Simulation summary

With r²SCAN, we obtain for the Σ3 (111)[1-10] symmetric tilt grain boundary in bcc W (remark: not checked against measurements) an interfacial work of separation of 5.09 J/m^2.
With GGA-PBEsol, we obtain for the Σ19 (331)[1-10] symmetric tilt grain boundary in fcc Al (remark: not checked against measurements) an interfacial work of separation of 1.75 J/m^2.
Calculations on the Σ7 (321)[-111] symmetric tilt grain boundary in diamond-cubic Si with GGA-PBEsol (remark: not checked against measurements) yield an interfacial work of separation of 2.48 J/m^2.
With RPBE, we obtain for the Σ67 (972)[-111] symmetric tilt grain boundary in fcc Cu (remark: not checked against measurements) an interfacial work of separation of 2.00 J/m^2.
With r²SCAN, we obtain for the Σ49 (9-14)[11-2] symmetric tilt grain boundary in bcc Mo (remark: not checked against measurements) an interfacial work of separation of 4.39 J/m^2.
With RPBE, we obtain for the CsCl-type IrAl(110)–C–CsCl-type IrAl(110) junction with 7.9 C atoms per nm² (bottom-to-top order, close-packed directions parallel) (remark: the same calculation in r2SCAN missed its lab check; an idealized interface; the parted faces rebuild; a lower structure may exist) a W_sep (weakest cleavage plane) of 2.31 J/m^2.
Calculations on the Σ33 (441)[1-10] symmetric tilt grain boundary in CsCl-type NiAl with GGA-PBEsol (remark: not checked against measurements) yield an interfacial work of separation of 2.74 J/m^2.
Calculations on the fcc Ir(001)/C/fcc Ir(001) junction with 6.8 C atoms per nm² (bottom-to-top order, close-packed directions parallel) with r²SCAN (remark: this method missed its lab check; an idealized interface) yield a W_sep (weakest cleavage plane) of 4.40 J/m^2.
Calculations on the CsCl-type RuAl(110)–S–CsCl-type RuAl(110) junction with 7.9 S atoms per nm² (bottom-to-top order, close-packed directions parallel) with RPBE (remark: the same calculation in r2SCAN missed its lab check; an idealized interface; the parted faces rebuild) yield a W_sep (weakest cleavage plane) of 1.19 J/m^2.
With GGA-PBEsol, we obtain for the MoSi2(110)/O/MoSi2(110) contact (C11b leads, 2.8 O atoms/nm²) (bottom-to-top order, close-packed directions parallel) (remark: the same calculation in r2SCAN missed its lab check; an idealized interface) a W_sep (weakest cleavage plane) of 3.14 J/m^2.
Calculations on the Σ43 (761)[-111] symmetric tilt grain boundary in fcc Rh with GGA-PBEsol (remark: not checked against measurements; a lower structure may exist; may depend on the cell's size) yield an interfacial work of separation of 4.42 J/m^2.
With RPBE, we obtain for the Σ9 (114)[1-10] symmetric tilt grain boundary in bcc Ta (remark: not checked against measurements; may depend on the cell's size) an interfacial work of separation of 3.86 J/m^2.
Calculations on the Σ37 (610)[001] symmetric tilt grain boundary in fcc Au with RPBE (remark: not checked against measurements; a lower structure may exist) yield an interfacial work of separation of 0.99 J/m^2.
Calculations on the (41-52) twin grain boundary in WC-structure TaN with RPBE (remark: not checked against measurements; a lower structure may exist) yield an interfacial work of separation of 2.77 J/m^2.
With r²SCAN, we obtain for (10-12)/(10-12) symmetric tilt interface with common [1-210] axis between two grains of hcp Hf (remark: not checked against measurements) an interfacial work of separation of 3.71 J/m^2.
Calculations on (10-19)/(10-19) symmetric tilt interface with common [1-210] axis between two grains of hcp Ru with GGA-PBEsol (remark: not checked against measurements; the cut leaves faces that lie above the crystal's plain ones) yield an interfacial work of separation of 5.09 J/m^2.